Simulation summary

At the r2SCAN+rVV10 level, Ga_Pt in hexagonal BaPtCu intermetallic (No. 187) (1 in every 8 substituted) (remark: doubtful) shows a substitution energy E_sub of 0.68 eV.
According to rVV10, Zn_S (site 2 of 3) in monoclinic hafnium sulfide HfS3 (No. 11) (1 in every 24 substituted) has a substitution energy E_sub of 0.87 eV.
At the GGA-PBEsol level, Zn_Cu in theta-Ga2Cu (1 in every 8 substituted) (remark: doubtful) shows a substitution energy E_sub of 0.47 eV.
At the r2SCAN+D3(BJ)-ATM+SOC level, S_Se (5-fold site) in orthorhombic strontium yttrium silver selenide SrYAgSe3 (No. 63) (1 in every 18 substituted) (remark: doubtful: it includes the strain energy of another functional's geometry) shows a substitution energy E_sub of -0.27 eV.
According to r2SCAN-L, Sr_Eu in cubic EuPt4In intermetallic (No. 216) (1 in every 4 substituted) (remark: doubtful: it includes the strain energy of another functional's geometry) has a substitution energy E_sub of 0.51 eV.
According to r2SCAN+D3(BJ), Sn_As in orthorhombic ScAsS3 (No. 62) (1 in every 8 substituted) has a substitution energy E_sub of -0.44 eV.
At the GGA-PBEsol level, Te_I (1-fold site) in orthorhombic RbC2N2I3 (No. 59) (1 in every 12 substituted) shows a substitution energy E_sub of 1.29 eV.
According to GGA-PBEsol, Ni_Si in hexagonal barium silicide BaSi2 (No. 191) (1 in every 24 substituted) (remark: doubtful) has a substitution energy E_sub of -1.01 eV.
At the HSE06 hybrid DFT level, Ca substituting for Sr in Sr2Cu4GeAs3 (C222) (1 in 6) (remark: doubtful: it includes the strain energy of another functional's geometry) shows a substitution energy E_sub of 0.14 eV.
According to GAM, As_Si in cubic copper silicide Cu7Si (No. 225) (1 in every 4 substituted) (remark: doubtful: it includes the strain energy of another functional's geometry) has a substitution energy E_sub of 1.36 eV.
According to PET-OMat-S (machine-learned potential), Ir_Co in orthorhombic calcium cobalt copper nitride Ca2CoCuN2 (No. 47) (1 in every 4 substituted) has a substitution energy E_sub of -0.10 eV.
At the r2SCAN meta-GGA level, O_N in tetragonal calcium iridium indium nitride Ca2IrInN (No. 123) (1 in every 6 substituted) shows a substitution energy E_sub of -1.90 eV.